Calculated properties

interstitial proton attached to O at the 180° domain wall lying in the (010) plane of the polar o-phase (Pca2₁) of Hf0.5Zr0.5O2, same sign of tetragonal distortion in both domains, no polar-layer offset, cations layered along [001], defect of charge +1 at fractional coordinates (0.25, 0.25, 0.25) of the paraelectric parent, 4-coordinated oxygen site, wall area 53 Å² per defect, oxygen stays within its cation tetrahedron as the wall moves by r2SCAN on r2SCAN+rVV10 geometries (remark: not checked against measurements) => barrier for the same area of wall without the defect 0.158 eV
Y_Al–O_N complex at the 180° domain wall lying in the (10-10) plane of wurtzite AlN, IDB*-type inversion domain wall (zigzag), defect in the +1 charge state at (0.333, 0.667, 0) and (-0.333, 0.333, 0) of the non-polar reference cell, areal defect density 1/93 Å⁻², flat-wall migration by HSE06 on r2SCAN+rVV10 geometries (remark: not checked against measurements) => barrier for the same area of wall without the defect 3.071 eV
yttrium substituted on the zirconium site at the 180° domain wall on (100) in ferroelectric Pca2_1 ZrO2, wall without tetragonal-mode reversal or polar-layer shift, moving with O kept inside its cation tetrahedron, one q = -1 defect per 51 Å² of wall, located at (0, 0, 0) in the non-polar parent cell by r2SCAN+rVV10 (remark: not checked against measurements; depends on the cell's width) => barrier for the same area of wall without the defect 0.171 eV
Y on the Hf sublattice paired with a missing O atom at the 180° ferroelectric domain wall on (010) in polar orthorhombic (Pca2₁) Hf0.5Zr0.5O2, Pbca-like wall with tetragonal mode reversed and polar layers in registry, layered cation order along c, q = +1, defect pair at (0, 0, 0) and (0.25, -0.25, -0.25) in the nonpolar parent cell, 3-fold coordinated O site, one pair per 53 Å² of wall, wall motion with O passing through the cation plane by HSE06 on r2SCAN+rVV10 geometries (remark: not checked against measurements) => barrier for the same area of wall without the defect 0.849 eV
strontium substituted on the hafnium site at the 180° domain wall on (010) in ferroelectric Pca2_1 Hf0.5Zr0.5O2, opposite sign of tetragonal distortion in the two domains, no polar-layer offset, local Pbca structure, cations layered along [001], defect of charge -2 at fractional coordinates (0, 0, 0) of the paraelectric parent, wall area 53 Å² per defect, oxygen crosses the cation plane as the wall moves by r2SCAN on r2SCAN+rVV10 geometries (remark: not checked against measurements) => barrier for the same area of wall without the defect 0.774 eV
strontium substituted on the hafnium site at the 180° domain wall on (010) in ferroelectric Pca2_1 HfO2, wall without tetragonal-mode reversal or polar-layer shift, moving with O kept inside its cation tetrahedron, one q = -2 defect per 53 Å² of wall, located at (0, 0, 0) in the non-polar parent cell by r2SCAN on r2SCAN+rVV10 geometries (remark: not checked against measurements) => barrier for the same area of wall without the defect 0.282 eV
yttrium substituted on the hafnium site at the 180° domain wall on (110) in ferroelectric Pca2_1 HfO2, with the tetragonal pattern reversed and the polar layers in register, charge -1, defect at (0, 0, 0) of the non-polar parent's cell, one defect per 73 Å² of wall, wall moving with oxygen crossing the cation plane by HSE06 on r2SCAN+rVV10 geometries (remark: not checked against measurements; depends on the cell's width) => barrier for the same area of wall without the defect 0.308 eV
N-bound H⁺ at the 180° (21-30) DW in wz-AlN, kinked IDB*, kink spacing 2½ cells, migrating by kink motion, charge state +1, one defect per 82 Å² of wall by PBEsol on r2SCAN+rVV10 geometries (remark: not checked against measurements) => barrier for the same area of wall without the defect 0.940 eV